First-principles data

## FeLaNaO<sub>4</sub> (space group P4/nmm)
r2SCAN+U results
volume per atom: 12.9 A^3/atom

## Re3Tc5OsGe (space group Pmn21)
r2SCAN results
volume per atom: 14.3 A^3/atom